ordered Ge₁.₅Si₁.₅N₄ (space group No. 5) was studied in r²SCAN+rVV10, where its me* equals 0.37 m_e. Ba3AlAs3 (space group Cmce) (+4.5% biaxial strain in the (001) plane) was studied in GGA-PBEsol, where its me* equals 0.65 m_e. the potassium tantalum niobium oxide K₂TaNbO₆ (space group No. 160) was studied in GGA-PBE, where its me* equals 0.62 m_e. the lanthanum yttrium oxide LaY₃O₆ (space group No. 146) (biaxial ε∥ = +1.2%, (0001) plane) was studied in GGA-PBE, where its me* equals 0.56 m_e. the calcium bismuth tantalum oxide Ca₂BiTaO₆ (space group No. 87) (under 2 GPa) was studied in LDA, where its me* equals 0.69 m_e. Within optB88-vdW, 1T-hafnium(IV) selenide (space group No. 164) is found to have a me* of 0.46 m_e. the scandium titanium tantalum oxide ScTiTaO₆ (space group No. 102) was studied in LAK, where its me* equals 2.27 m_e. K₂TaSbO₆ (space group No. 123) was studied in LDA, where its me* equals 0.25 m_e. h-boron nitride was studied in rev-vdW-DF2, where its me* equals 0.53 m_e. Within GGA-PBEsol, the strontium hafnium titanium oxide Sr₃HfTi₂O₉ (space group No. 123) (under 2.5 GPa) is found to have a me* of 0.60 m_e. ordered Hf₀.₅Ti₀.₅O₂ (space group No. 115) (under 6 GPa) was studied in GGA-PBE (remark: doubtful), where its me* equals 1.08 m_e. Within revPBE+D3(BJ), a freestanding sheet of Sb₂S₃ (antimony(III) sulfide) (in-plane strain: +1.6%, biaxial) is found to have a me* of 0.24 m_e. A freestanding sheet of Hf₂ZrS₅Se was studied in GGA-PBE (remark: doubtful), where its me* equals 0.47 m_e. Within GGA-PBE, In2Sc5AlN8 (space group P3m1) (on the lattice of In2Ga5AlN8) is found to have a me* of 0.41 m_e. Within GGA-PBE, MgZnSSe (space group No. 156) (biaxial ε∥ = +1.2%, (0001) plane) is found to have a me* of 0.16 m_e. β-quartz silicon dioxide (+0.75% [11̄00] uniaxial strain) was studied in r²SCAN+D3(BJ), where its me* equals 0.52 m_e. Measurements on SiO2 (amorphous) find an electron mass of 0.5 m_e (film, tunnelling effective mass, thermally grown thin oxide, Fowler-Nordheim tunnelling). Li5AgO2S (space group P4/mmm) was studied in PW91, where its me* equals 0.78 m_e. Within r²SCAN, Sc₂GeTiO₇ (space group No. 8) (remark: doubtful) is found to have a me* of 3.11 m_e. the scandium aluminum oxide ScAl₃O₆ (space group No. 146) was studied in GGA-PBEsol, where its me* equals 2.41 m_e. Within mBJ, ordered Sn₀.₅Si₀.₅O₂ (space group No. 216) is found to have a me* of 0.56 m_e. polar orthorhombic zirconium oxide was studied in GGA-PBE (remark: doubtful), where its me* equals 1.93 m_e. Within GLLB-SC, Ti₂SnSiO₈ (space group No. 47) (under 16 GPa) is found to have a me* of 1.10 m_e. Within GGA-PBEsol, HgZn7Te8 (space group Pm) (-1.5% biaxial strain in the (010) plane) is found to have a me* of 0.07 m_e. Within GGA-PBE, Al7P2As5 (space group R3m) (-1% biaxial strain in the (0001) plane) (remark: doubtful) is found to have a me* of 0.33 m_e. Within GGA-PBE, the tin zirconium titanium oxide Sn₂ZrTiO₆ (space group No. 25) (remark: doubtful) is found to have a me* of 0.55 m_e. the beryllium cadmium zinc sulfide BeCdZn₆S₈ (space group No. 111) was studied in GGA-PBE, where its me* equals 0.19 m_e. ordered Cd₀.₅Zn₀.₅Se (space group No. 115) (biaxial ε∥ = +3%, (001) plane) was studied in LDA, where its me* equals 0.05 m_e. SiGe5N8 (space group Pm) (+1.5% biaxial strain in the (001) plane) was studied in GGA-PBEsol, where its me* equals 0.28 m_e. Within GGA-PBE, TlReS4 (space group I41/amd) (at 1 GPa) is found to have a me* of 0.67 m_e. ordered W₀.₅Mo₀.₅Te₂ (space group No. 187) was studied in rev-vdW-DF2, where its me* equals 0.46 m_e. karrooite (magnesium dititanate) (+2% equibiaxial strain in (100), other strain components zero) was studied in GFN1-xTB (tight binding) (remark: doubtful), where its me* equals 2.34 m_e. the bismuth aluminum oxide BiAlO₃ (space group No. 155) was studied in r²SCAN, where its me* equals 0.60 m_e.